We ran DFT (PBE) on Na3AuCl4 (I4/mmm) (keeping the Ag3AuCl4 lattice) and found that its mean nearest-neighbour distance is 2.731 Å and its average Na-site bond length (6 nearest neighbors) is 2.801 Å.